Simulation summary

| Formula | Space group | Method | Calculated band gap [eV] |
|---|---|---|---|
| Ce3PuO8 | R-3m | hybrid DFT (HSE06) | 2.5 |
| MnGeSe4 | P2/m | hybrid DFT (HSE06) | 0.0 |